DFT-LDA gives neutral interstitial zinc in Ca₆ZnAl (space group C2/m, No. 12) (32-atom supercell) a density of states within about 0.4 eV of the Fermi level of 0.896 states/eV per atom.
DFT (PBEsol) predicts that gallium on the aluminum site (next to 4 Co and 4 Ni) in CoNi₃Al₂ (space group P4mm, No. 99) (substituted fraction x = 1/8) has a density of states within about 0.4 eV of the Fermi level of 1.062 states/eV per atom, a spin polarisation near the Fermi level of -22.51 % and a largest spin moment on one atom of 0.639 μB.
r2SCAN+D3(BJ)-ATM+SOC predicts that YCu₂Sb₂S₂O₄ (space group I4/mmm, No. 139) has a density of states within about 0.4 eV of the Fermi level of 0.286 states/eV per atom.
HSE12s gives aluminum on the zinc site in Sc₄AgZn₂In (space group R3̄m, No. 166) (substituted fraction x = 1/8) a density of states within about 0.4 eV of the Fermi level of 0.541 states/eV per atom.
DFT (PBEsol) predicts that a neutral tantalum-site vacancy (next to 8 W) in Ta₄NbW₁₁ (space group P4̄m2, No. 115) (32-atom supercell) has a density of states within about 0.4 eV of the Fermi level of 0.581 states/eV per atom.
BEEF-vdW predicts that Co substituting for Si in NiSi2 (space group Fm-3m) (1 in 32) has a density of states within about 0.4 eV of the Fermi level of 0.312 states/eV per atom.
HSE06 hybrid DFT gives Sr substituting for Ba in BaTa4O6 (space group P4/mmm) (1 in 4) a density of states within about 0.4 eV of the Fermi level of 0.141 states/eV per atom.
optPBE-vdW gives palladium on the gold site (site 1 of 2) in Au₃Ag₁₂Cu (space group P4/mmm, No. 123) (substituted fraction x = 1/6) a density of states within about 0.4 eV of the Fermi level of 0.293 states/eV per atom.
r2SCAN meta-GGA gives a neutral Mg-on-Sn antisite (site 2 of 4) in MgLa2Sn9 (space group P4/mmm) (24-atom cell) a density of states within about 0.4 eV of the Fermi level of 0.488 states/eV per atom.
r2SCAN meta-GGA predicts that a neutral In vacancy (site 2 of 2) in In5Ga3Te8 (space group I4/mmm) (32-atom cell) has a density of states within about 0.4 eV of the Fermi level of 0.370 states/eV per atom.
DFT (PBEsol) gives LaPtBi (space group P63mc) a density of states within about 0.4 eV of the Fermi level of 0.230 states/eV per atom.
HSE06 hybrid DFT gives a neutral Zn-on-La antisite in La2ZnGe (space group Fm-3m) (32-atom cell) (remark: doubtful: the average over energy may be far from the value at the Fermi level itself, and can even change the other way) a density of states within about 0.4 eV of the Fermi level of 0.505 states/eV per atom.
DFT (PBEsol) predicts that neutral antisite titanium on the zirconium sublattice (next to 1 Ge and 4 Si) in Zr₂Ti₂GeSi (space group P4mm, No. 99) (24-atom supercell) has a density of states within about 0.4 eV of the Fermi level of 0.841 states/eV per atom.
r2SCAN meta-GGA gives neutral antisite germanium on the tin sublattice (next to 2 Ge and 2 Sn) in ordered Sn₀.₃₇₅Si₀.₁₂₅Ge₀.₅ (space group Amm2, No. 38) (32-atom supercell) a density of states within about 0.4 eV of the Fermi level of 0.067 states/eV per atom.
DFT (PBEsol) gives ZrRh₃Zn₂ (space group P3̄m1, No. 164) a density of states within about 0.4 eV of the Fermi level of 0.375 states/eV per atom.
r2SCAN meta-GGA gives cobalt on the platinum site (site 1 of 3) in Sr₂Pt₄Ga₃As (space group C222, No. 21) (substituted fraction x = 1/12) (remark: doubtful: the cells may differ in a second way, such as a distortion that only some of them made, so their differences needn't come from the stated change) a density of states within about 0.4 eV of the Fermi level of 0.387 states/eV per atom.
SCAN+rVV10 gives KAg₂ (space group P6₃/mmc, No. 194) a density of states within about 0.4 eV of the Fermi level of 0.289 states/eV per atom.
DFT (PBEsol) predicts that neutral boron in an interstitial position in Ba₆GaSb₂ (space group P31m, No. 157) (27-atom supercell) has a density of states within about 0.4 eV of the Fermi level of 0.793 states/eV per atom.
r2SCAN meta-GGA predicts that sodium on the rhodium site in CsCl-type RhIn (space group Pm3̄m, No. 221) (substituted fraction x = 1/16) has a density of states within about 0.4 eV of the Fermi level of 0.446 states/eV per atom.
DFT (PBEsol) predicts that Mo substituting for V (site 1 of 2) in TaNbV2O6 (space group R3) (1 in 8) has a density of states within about 0.4 eV of the Fermi level of 0.440 states/eV per atom, a spin polarisation near the Fermi level of -2.07 %, a net spin moment of the cell of 12.5 μB and a largest spin moment on one atom of 1.482 μB.
HSE06 hybrid DFT predicts that a neutral gallium-site vacancy (8-fold site) in CaRhGa₃ (space group I4mm, No. 107) (25-atom supercell) has a density of states within about 0.4 eV of the Fermi level of 0.416 states/eV per atom.
r2SCAN meta-GGA gives indium on the tin site in La₃Ir₂PtSn₃ (space group P31m, No. 157) (substituted fraction x = 1/9) a density of states within about 0.4 eV of the Fermi level of 0.496 states/eV per atom.
r2SCAN meta-GGA predicts that a neutral Nb vacancy in RuNbO4 (space group R-3m) (24-atom cell) has a density of states within about 0.4 eV of the Fermi level of 0.163 states/eV per atom.
HSE06 hybrid DFT gives phosphorus on the tellurium site (5-fold site) in Sc₄Te₄Se (space group C2/m, No. 12) (substituted fraction x = 1/12) a density of states within about 0.4 eV of the Fermi level of 0.333 states/eV per atom.
r2SCAN+D3(BJ)-ATM gives NbMo₃C₂N₂ (space group P6̄m2, No. 187) a density of states within about 0.4 eV of the Fermi level of 0.250 states/eV per atom.
r2SCAN meta-GGA gives Ba₂Au₂SnAs (space group P6̄m2, No. 187) (remark: doubtful) a density of states within about 0.4 eV of the Fermi level of 0.424 states/eV per atom.
optB88-vdW predicts that neutral antisite platinum on the calcium sublattice in SrCa₂Pt₈Pd (space group C2/m, No. 12) (36-atom supercell) has a density of states within about 0.4 eV of the Fermi level of 0.661 states/eV per atom.
r2SCAN meta-GGA predicts that iridium on the platinum site (next to 4 Ge, 3 Pd and 3 Pt) in PdPt₂NiGe₂ (space group P3m1, No. 156) (substituted fraction x = 1/12) has a density of states within about 0.4 eV of the Fermi level of 0.349 states/eV per atom.
DFT (PBEsol) gives neutral antisite tin on the bismuth sublattice in Au₂Ag₂SnBi (space group I4mm, No. 107) (30-atom supercell) a density of states within about 0.4 eV of the Fermi level of 0.338 states/eV per atom.
r2SCAN+SOC predicts that a neutral silver-site vacancy in Au₂Ag (space group I4₁/amd, No. 141) (24-atom supercell) has a density of states within about 0.4 eV of the Fermi level of 0.305 states/eV per atom.
DFT (PBEsol) gives tin on the indium site in LaZnIn (space group P6₃mc, No. 186) (substituted fraction x = 1/8) a density of states within about 0.4 eV of the Fermi level of 0.420 states/eV per atom.
HSE06 hybrid DFT predicts that a neutral magnesium-site vacancy (site 1 of 2) in Mg₂HfZrRh₄ (space group P4/mmm, No. 123) (32-atom supercell) has a density of states within about 0.4 eV of the Fermi level of 0.215 states/eV per atom.